crystal; system; functional; remark; result
HfO2(-111) (monoclinic phase), bare surface modified by O → S exchange at 5.3 nm⁻²; recoil ejection of HfS from the surface, kick along the outward normal to the group HfS as a whole with ligands that it shared with its neighbours, which has 3 Hf-O, 2 Hf-S and 1 S-Hf bonds to the surface and whose Hf lies 1.44 Å below the highest atom, 1.31 nm² cell at 0 K, one trajectory after a recoil of 19.02 eV, the departing fragment being the kicked atoms with any ligands that hung on them, less any that have broken away; r2SCAN molecular dynamics; may be off, as the trajectory didn't conserve energy well; "kinetic energy of the departing fragment along the normal (at 111.06 fs) 5.53 eV; kinetic energy of the departing fragment along the normal (at 135.06 fs) 3.66 eV; kinetic energy of the departing fragment along the normal (at 168.06 fs) 1.74 eV; kinetic energy of the departing fragment along the normal (at 216.06 fs) 0.69 eV; kinetic energy of the departing fragment along the normal (at 274.77 fs) 0.94 eV; kinetic energy of the departing fragment along the normal (at 334.42 fs) 0.56 eV"
m-ZrO2(-111) (bare, then O exchanged for 2 F, 10.5/nm²); recoil ejection of ZrF from the surface, kick along the outward normal to the group ZrF as a whole with ligands that it shared with its neighbours, which has 3 Zr-O, 4 Zr-F and 1 F-Zr bonds to the surface and whose Zr lies 4.33 Å below the highest atom, 1.33 nm² cell at 0 K, one trajectory after a recoil of 19.78 eV, the departing fragment being the kicked atoms with any ligands that hung on them, less any that have broken away; r2SCAN molecular dynamics; may be off, as the trajectory didn't conserve energy well; kinetic energy of the departing fragment along the normal (at 278.82 fs) 0.84 eV